DFT results

* Ir$_3$RuSi$_4$Y$_2$ (space group #115): DFT (r2SCAN) ΔH$_f$ -1.1 eV/atom
* CoO$_2$ (space group #8): r2SCAN+U+rVV10 ΔH$_f$ -0.8 eV/atom
* Y2AgAuSe4 (space group P-6m2): r2SCAN+rVV10 ΔH$_f$ -1.3 eV/atom
* WMo2Mn5B2 (space group P4/mbm): DFT (r2SCAN) ΔH$_f$ -0.1 eV/atom
* BaBiF$_5$ (space group #57): DFT (r2SCAN) ΔH$_f$ -3.3 eV/atom
* CdK$_2$O$_4$Pb (space group #10): DFT (r2SCAN) ΔH$_f$ -1.4 eV/atom
* Ba$_3$InCmS$_6$ (space group #167): r2SCAN+rVV10 ΔH$_f$ -2.1 eV/atom
* Pd$_5$Sb$_2$Te$_2$ (space group #12): DFT (r2SCAN) ΔH$_f$ -0.3 eV/atom